{"formula": "NdPaN₂Se", "sg": "Pnnm", "xc": "HSE06", "remark": "4f levels left out", "calculated smallest direct gap [eV]": 2.18}
{"formula": "ordered Cs₀.₅Rb₀.₅S", "sg": "Pmmn", "xc": "HSE06", "calculated smallest direct gap [eV]": 2.96}
{"formula": "ordered BeTe₀.₂₅Se₀.₇₅", "sg": "R3m", "xc": "HSE06", "calculated smallest direct gap [eV]": 3.56}
{"formula": "CdI2-type vanadium diiodide", "xc": "r2SCAN+rVV10", "calculated smallest direct gap [eV]": 2.16}